Calculated properties

- diamond cubic Si (Fd-3m), interstitial Rh, charge +1, spin 1, about Td symmetry, nucleus: Si with 4 Si at 2.35 Å, 4.75 Å from the atom with the most spin, mean of 4 alike: PBEsol on HSE06 geometries (remark: not a gapped ground state in this method; the isotropic part lacks core polarization) A_iso(²⁹Si) 0.69 MHz, anisotropic ²⁹Si hyperfine constant b (A∥ = a + 2b) -0.02 MHz
- C-type (bixbyite) In₂O₃(111) without adsorbates, S atom (in SH; bonded to H, and to 2 In of the surface) of reacted H2S (split into SH (on In) and H (on O)), adsorbate coverage of 0.56 per nm²: HSE06 ΔSCF on r²SCAN+rVV10 geometries (remark: not checked against measurements; other products may be lower) S 2p3/2 XPS peak shift in binding energy, referenced to S with 2 bonded H neighbours in H₂S vapour -2.85 eV
- elementary step SiH₂F₂* + * → SiHF₂* + H* on Rh(211): harmonic transition-state theory on r²SCAN+rVV10//rev-vdW-DF2 (remark: the same calculation in rev-vdW-DF2 missed its lab check on barriers; it probably has a faster way to split; no saddle, as the path falls straight to the products; the slab's lower magnetic state isn't used; a reactant or product has no intact minimum; further bonds break past the saddle) base-10 logarithm of the per-site reverse rate constant in s⁻¹ at 300 °C and unit coverages 13.1
- 4H-silicon carbide, complex formed by interstitial C and a Mg-on-Si substitution, Si k-site, spin moment 0 μB at q = +2, 1 μB at q = +1, not the ground-state structure at q = +2 but a metastable one: r²SCAN + one-dimensional multiphonon theory with HSE06 coupling (remark: it has rearranged away from the named sites; the same atoms are lower as another defect; such values missed their lab check badly, and real capture can be far faster) hole capture cross section by direct multiphonon emission at 300 K for the defect in charge state +1 6.6e-19 cm²
- gaseous ZnMeEt, name: ethyl(methyl)zinc: binary-encounter-Bethe (BEB) theory on G0W0 levels//ωB97X-D3(BJ) (remark: not checked against measurements) rate coefficient for ionization by electron impact (Maxwell–Boltzmann distribution, k_BT_e = 2 eV) 3.3e-16 m³/s, rate coefficient for ionization by electron impact (Maxwell–Boltzmann distribution, k_BT_e = 3 eV) 2.6e-15 m³/s, rate coefficient for ionization by electron impact (Maxwell–Boltzmann distribution, k_BT_e = 5 eV) 1.7e-14 m³/s, rate coefficient for ionization by electron impact (Maxwell–Boltzmann distribution, k_BT_e = 10 eV) 8.6e-14 m³/s
- zinc blende indium phosphide (F4̄3m), complex formed by the In vacancy and a Si-on-In substitution, charge -1, spin 1/2, about C1 symmetry, nucleus: P with 3 In at 2.55 to 2.56 Å, with the most spin: r²SCAN on HSE06 geometries spin density integrated over the atom's Voronoi cell 0.699 electrons
- [CH3][N]1[SiH]2[N]([CH3])[C]12[CH3] adsorbed on Ni/Si-terminated NiSi(010) (axes b < a < c): rev-vdW-DF2 (remark: a pose with a barely broken bond is lower; some starts fell apart, so it may be short-lived) intra-adsorbate Si–C bond length 2.33 Å, d(C–C) in the adsorbate 1.51 Å
- baddeleyite-type hafnium oxide, complex formed by a Ti-on-Hf substitution and a C-on-O substitution, charge +1, spin 1/2, on the O site with 3 Hf at a mean 2.08 Å, about C1 symmetry, nucleus: Ti with 1 C at 1.96 Å and 6 O at 1.99 to 2.23 Å, part of the defect, 1.96 Å from the atom with the most spin: HSE06 (remark: this charge is never the stable one) spin density integrated over the atom's Voronoi cell 0.085 electrons, net s-electron spin within the atom's projector augmented-wave sphere 0.001 electrons, spin-up minus spin-down p occupation in the atom's PAW sphere 0.003 electrons, d-orbital spin population in the atom's PAW sphere 0.073 electrons
- MgZnO₂ (Pmc21) with Hf replacing 6.25% of the Mg atoms, i.e. 1.3×10²¹ Hf atoms per cm³, ordered alloy, periodically repeated neutral dopants, lattice constants fixed at the undoped r2SCAN values, no SOC: LAK on r²SCAN geometries (remark: not checked against measurements) EV(doped) − EV(undoped) with the host cores aligned -0.077 eV, VBM spectral weight 89 %, projection of the VBM state onto Hf 0.2 %, CBM shift upon doping, with host-core alignment -0.134 eV, remaining spectral weight at the bottom of the conduction band 99 %, fraction of the conduction band edge state on hafnium 2.3 %
- amorphous indium gallium zinc oxide with an atomic ratio of In:Ga:Zn = 3:2:1, O atom (neighbours Ga at 1.85 Å (which has 3 O), Ga at 1.92 Å (4 O), Zn at 2.48 Å (5 O), In at 2.49 Å (6 O); 2.53 Å from the defect) at an O vacancy with one H 3.4 Å away (charge 0; as H on metal; the missing O was bonded to 2 In and 2 Ga; the metals nearest to the vacant site are Ga at 1.9 Å, In at 2.0 Å, Zn at 2.2 Å, Ga at 2.9 Å and Zn at 3.7 Å): HSE06 on r²SCAN geometries (remark: a learned potential made the glass; this form is never the stable one in HSE06) s-channel spin population in the atom's projector augmented-wave sphere 0.006 electrons, on-site p spin magnetisation within the PAW radius 0.055 electrons
- alpha-alumina (R3̄c), complex formed by a La-on-Al substitution and a La-on-Al substitution, ground-state structure at each charge state q: DD-r²SCAN (remark: not checked against measurements) relaxation volume ΔV_rel of the +1 charge state, Fermi energy at the valence band edge 35.3 Å³, relaxation volume of the defect with charge +1, electron chemical potential at the CBM 43.4 Å³
- the reaction Co(acac)2* → Co(acac)* + acac* on Si-terminated CoSi2(111) precovered with 8.1 H per nm², 1.49 nm² cell, acac: acetylacetonate: r²SCAN+rVV10//rev-vdW-DF2 (remark: the same calculation in rev-vdW-DF2 missed its lab check on clean surfaces' barriers; the layer has a lower arrangement that the search missed; DFT didn't follow the whole path; may be bound too weakly, as this method favours another spin) barrier height from the adsorbed reactant to the transition state 0.52 eV, transition-state energy relative to the gas-phase reactant -1.25 eV, coverage-induced shift of the transition-state energy from its clean-surface value, both relative to the gas phase 0.39 eV